Simulation summary

- SnCu₂Sb in P6̄m2: PBE average volume per atom 19.7 Å³/atom
- KMgSb in P4/nmm: HSE06@PBE theoretical energy band gap 1.91 eV
- rutile tin dioxide in P4₂/mnm: PBE theoretical energy band gap 0.69 eV; vs expt.: band gap 3.7 eV (rutile, 0 K)
- MgZnO2 in P4/mmm: HSE06 theoretical energy band gap 3.43 eV; vs expt.: Mg0.5Zn0.5O (alloy): band gap 4.5 eV (film, metastable solid solution)
- bcc lithium, ε_biax = -1.6% in the (001) plane: r2SCAN electron-phonon resistivity at 300 K 9.9 micro-ohm cm; vs expt.: unstrained Li (bcc, Im-3m): resistivity 9.28 μΩ cm (293 K)
- CsBr₂F in P4/mmm, ε_biax = +3% in the (001) plane: PET-OMAD-S (machine-learned potential) average volume per atom 34.2 Å³/atom
- KBiS₂ (potassium bismuth sulfide) in R3̄m, cell parameters taken from TlBiS₂: PBE (remark: doubtful) hole effective mass (harmonic mean over directions) 1.701 m_e
- ordered Nb₀.₅Ta₀.₅ in Pm3̄m: revPBE density of states within about 0.2 eV of the Fermi energy 1.516 states/eV per atom, mean Fermi speed 5.212 10⁵ m/s, Hill-averaged shear modulus GH 49.39 GPa, VRH-averaged elastic modulus E 136.0 GPa, C11 255.7 GPa, C12 148.8 GPa
- Ba₂HfO₄ in I4/mmm: PBEsol bulk elastic modulus 123 GPa
- ordered Mg₀.₅Zn₀.₅Ag in Fm3̄m: PBEsol (remark: without LO-TO splitting) highest Γ-point phonon frequency 248 1/cm
- AlWMoNi in F4̄3m: PBEsol lowest optical phonon frequency at Γ (imaginary shown as negative) 160.3 1/cm, electron-phonon coupling parameter 0.379, electron MFP at room temperature 3.655 nm
- MgGeN2 in P3m1: PBE average volume per atom 12.3 Å³/atom